First-principles data

Q: What does rev-vdW-DF2 give for PtSi2O4 (P21/c) (under uniaxial strain of -3% in the [100] direction, other dimensions fixed)?
A: The elastic strain energy is 13.24 meV per atom and the uniaxial tensile stress (negative in compression) is -13.09 GPa.

Q: What does MACE-MPA-0 (machine-learned potential) give for SiC (P3m1) (-2% biaxial strain in the (11-20) plane)?
A: The elastic strain energy is 14.29 meV per atom and the mean biaxial stress (tension positive) is -11.21 GPa.

Task: estimate the non-SCC DFTB (tight binding) result for SiO2 (P21/c) (-1.5% biaxial strain in the (100) plane).
Answer: elastic strain energy 0.537 meV per atom and mean biaxial stress (tension positive) -0.503 GPa

Q: What does r²SCAN give for CsVN2 (Fd-3m) (uniaxial [110] strain of +0.5%)?
A: The elastic strain energy is 0.157 meV per atom and the uniaxial tensile stress (negative in compression) is 0.675 GPa.

Q: What does rev-vdW-DF2 give for Sr2CaBr6 (C2/m) (uniaxial [001] strain of -0.75%)?
A: The elastic strain energy is 0.196 meV per atom and the uniaxial tensile stress (negative in compression) is -0.241 GPa.

Task: estimate the PET-OMat-S (machine-learned potential) result for strontium dioxide (C2/c) ([010]–[001] shear strain: +0.75%).
Answer: elastic strain energy 0.078 meV per atom and shear stress 0.231 GPa

Q: What does PET-OMat-S (machine-learned potential) give for Ac2O3 (P-3m1) (-2% biaxial strain in the (0001) plane)?
A: The elastic strain energy is 9.782 meV per atom and the mean biaxial stress (tension positive) is -4.291 GPa.

Q: What does PET-MAD-S 1.6 (machine-learned potential) give for Ba2TlSbO6 (Fm-3m) ((001)-plane biaxial strain: -1.5%)?
A: The elastic strain energy is 5.400 meV per atom and the mean biaxial stress (tension positive) is -3.991 GPa.

Q: What does rev-vdW-DF2 give for WSSe (P-6m2) ((0001)-plane biaxial strain: -1%)?
A: The elastic strain energy is 3.294 meV per atom and the mean biaxial stress (tension positive) is -2.682 GPa.

Task: estimate the SevenNet-l3i5 (machine-learned potential) result for ZrRhAl5 (P4/mmm) ((100)-plane biaxial strain: -2.4%).
Answer: elastic strain energy 12.55 meV per atom and mean biaxial stress (tension positive) -5.001 GPa

Q: What does r²SCAN give for MgHg3S2Se2 (R3m) ((0001)-plane biaxial strain: -1%)?
A: The elastic strain energy is 1.560 meV per atom and the mean biaxial stress (tension positive) is -0.895 GPa.

Q: What does SevenNet-l3i5 (machine-learned potential) give for Ti8MnWCo2 (C2/m) ([100]–[010] shear strain: +3%)?
A: The elastic strain energy is 1.829 meV per atom and the shear stress is 1.315 GPa.

Q: What does MEAM (force field) give for L10 CoPt ((001)-plane biaxial strain: -1.5%)?
A: The elastic strain energy is 6.202 meV per atom and the mean biaxial stress (tension positive) is -5.020 GPa.

Q: What does SevenNet-0 (machine-learned potential) give for fcc nickel ((110)-plane biaxial strain: +0.5%)?
A: The elastic strain energy is 0.632 meV per atom and the mean biaxial stress (tension positive) is 1.878 GPa.

Task: estimate the r²SCAN result for scandium orthotantalate (P21) ([100]–[010] shear strain: +4.5%).
Answer: elastic strain energy 9.991 meV per atom and shear stress 6.428 GPa

Task: estimate the rSCAN result for SiGe4C3 (I-42m) (+4.5% biaxial strain in the (100) plane).
Answer: elastic strain energy 46.47 meV per atom and mean biaxial stress (tension positive) 11.31 GPa

Task: estimate the BEEF-vdW result for YSc4Ir5 (P4/mmm) ((001)-plane biaxial strain: +1.6%) (remark: doubtful: the k-mesh, or the interpolation on it, may be too coarse).
Answer: elastic strain energy 7.450 meV per atom and mean biaxial stress (tension positive) 3.687 GPa

Task: estimate the r²SCAN result for Ag6GeSO8 (I41/amd) ((001)-plane biaxial strain: +1%).
Answer: elastic strain energy 0.469 meV per atom and mean biaxial stress (tension positive) 0.742 GPa

Q: What does SOGGA give for LaCdPS (R-3m) (+3.6% shear strain between [0001] and [1-100])?
A: The elastic strain energy is 3.097 meV per atom and the shear stress is 1.168 GPa.

Task: estimate the SevenNet-0 (machine-learned potential) result for Ru2BiO6 (P-31m) (+2% biaxial strain in the (0001) plane).
Answer: elastic strain energy 4.747 meV per atom and mean biaxial stress (tension positive) 3.088 GPa

Task: estimate the r²SCAN result for famatinite-type In3GaAs4 (I-42m) (+3% uniaxial strain along [001], other dimensions held).
Answer: elastic strain energy 6.466 meV per atom and uniaxial tensile stress (negative in compression) 2.551 GPa

Task: estimate the EAM (force field) result for CoNi3Cu2 (P3m1) (uniaxial [11-20] strain of -1.2%).
Answer: elastic strain energy 1.076 meV per atom and uniaxial tensile stress (negative in compression) -2.600 GPa

Q: What does SevenNet-0 (machine-learned potential) give for Ba3Mg3In2Ga (P-62m) ((11-20)-plane biaxial strain: +3%, cell clamped out of plane)?
A: The elastic strain energy is 8.630 meV per atom and the mean biaxial stress (tension positive) is 1.363 GPa.

Q: What does SevenNet-0 (machine-learned potential) give for gadolinium orthoniobate (C2/c) ((001)-plane biaxial strain: +3%, cell clamped out of plane)?
A: The elastic strain energy is 16.51 meV per atom and the mean biaxial stress (tension positive) is 6.083 GPa.

Task: estimate the PET-MAD-S 1.6 (machine-learned potential) result for hexagonal WC (P-6m2) (-1.5% biaxial strain in the (11-20) plane).
Answer: elastic strain energy 11.70 meV per atom and mean biaxial stress (tension positive) -12.01 GPa

Q: What does HSE give for Fr2ZnCdAs2 (P-6m2) ((0001)-plane biaxial strain: +0.5%)?
A: The elastic strain energy is 0.528 meV per atom and the mean biaxial stress (tension positive) is 0.484 GPa.

Task: estimate the PET-OMat-S (machine-learned potential) result for O3-sodium cobalt oxide (uniaxial [1-100] strain of +0.5%).
Answer: elastic strain energy 0.201 meV per atom and uniaxial tensile stress (negative in compression) 1.344 GPa

Q: What does PET-OMat-S+D3(BJ) (machine-learned potential) give for ethanedinitrile (Pbca) ((001)-plane biaxial strain: +2%)?
A: The elastic strain energy is 0.594 meV per atom and the mean biaxial stress (tension positive) is 0.212 GPa.

Task: estimate the PET-OMat-S (machine-learned potential) result for D019 MoCo3 (P63/mmc) (+0.5% biaxial strain in the (0001) plane).
Answer: elastic strain energy 0.818 meV per atom and mean biaxial stress (tension positive) 2.270 GPa

Task: estimate the PET-OMat-S (machine-learned potential) result for Ti3Sn (Pm-3m) ((110)-plane biaxial strain: +1.2%).
Answer: elastic strain energy 2.260 meV per atom and mean biaxial stress (tension positive) 1.752 GPa

Q: What does MACE-MPA-0 (machine-learned potential) give for NbW2AgAl5 (C2) ((100)-plane biaxial strain: +1%, cell clamped out of plane)?
A: The elastic strain energy is 3.003 meV per atom and the mean biaxial stress (tension positive) is 2.944 GPa.

Task: estimate the GGA-PBEsol result for FrAgSnCl2F4 (C2) ((001)-plane biaxial strain: +0.8%).
Answer: elastic strain energy 0.289 meV per atom and mean biaxial stress (tension positive) 0.228 GPa